DFT results

rev-vdW-DF2 gives the reaction Al(CH3CH(CH2)CH3)(N(CH3)2)* → Al(CH3CH(CH2)CH3)* + N(CH3)2* on Al-terminated Al3Ta(110) (remark: this method missed its lab check) an activation barrier from the adsorbed reactant of 0.98 eV.

r²SCAN+rVV10//rev-vdW-DF2 gives detachment of CH₂CHCH₂ from surface-bound Mo(CH₂CHCH₂), with both CH₂CHCH₂ and Mo staying adsorbed, on Mo(111) (remark: the same calculation in rev-vdW-DF2 missed its lab check) an activation barrier from the adsorbed reactant of 0.69 eV.

rev-vdW-DF2 predicts that the reaction Ru(tmm)(CO)* → Ru(tmm)* + CO* on Al-terminated RuAl(100) (tmm: trimethylenemethane) (remark: this method missed its lab check) has an activation barrier from the adsorbed reactant of 1.48 eV.

RPBE//rev-vdW-DF2 predicts that the elementary step BHOC(CH₃)(CHC(CH₃)(O))(ads) → acac(ads) + BH(ads) on the Ru(101̄5) surface (acac: acetylacetonate) has an activation barrier from the adsorbed reactant of 0.49 eV.